crystal & space group & functional & remark & excess enthalpy over a mechanical mixture of P21/m Ge2SSe and P21/m Ge2STe [meV atom⁻¹] \\
\hline
Ge4S2TeSe & Pm & LDA & doubtful: the cell and its end members may not have kept one structure & 13.83 \\